DFT results

1. diamond cubic Si, Te–B defect pair (Te_{Si}–B_{Si}), charge 0, spin 1/2, about Cs symmetry, nucleus: Si with 3 Si at 2.34 Å and 1 Te at 2.64 Å, 4.21 Å from the atom with the most spin: r2SCAN on HSE06 geometries (remark: the cell is far too small for this state; sensitive to the k-mesh; the isotropic part lacks core polarization) Fermi-contact hyperfine coupling a for silicon-29 -10.9 MHz, anisotropic ²⁹Si hyperfine constant b (A∥ = a + 2b) -7.44 MHz
2. RuCp2 adsorbed on α-cristobalite SiO2(101) with 4.9 Si-H per nm², molecular adsorption, coverage 0.61 nm⁻²: r2SCAN+rVV10 surface preparation energy (distortion to the adsorption geometry) 0.00 eV, adsorbate deformation energy 0.00 eV, interaction energy (E_int) of the distorted fragments, adsorbate and surface -0.46 eV, nonlocal correlation contribution to the adsorption energy (dispersion) -0.33 eV
3. substitutionally Ru-doped Σ5 (210)[001] symmetric tilt GB in fcc Cu, one Ru per 0.14 nm² of grain boundary, 0 K tensile test along the boundary normal without Poisson contraction, 30-site bicrystal, smallest width 3.6 Å, boundary separation 12 Å, strain referenced to the pristine bicrystal length, tensile positive: RPBE normal stress at 18% strain 15.7 GPa, normal stress at 21% strain 16.5 GPa, normal stress at 24% strain 16.9 GPa, normal stress at 27% strain 17.0 GPa, normal stress at 27.75% strain 17.0 GPa
4. tetragonal SrTiO3 (space group I4/mcm), Tc on Ti's site, charge 0, spin 3/2, about C1 symmetry, nucleus: Ti with 6 O at 1.88 to 2.05 Å, 3.9 Å from the atom with the most spin, mean of 3 alike: HSE06 (remark: hardly checked against measurements for such a metal; some of the distortion may be the host's own) isotropic hyperfine parameter a for ⁴⁷Ti 0.86 MHz, ⁴⁷Ti anisotropic hyperfine coupling b (A∥ = a + 2b) -0.06 MHz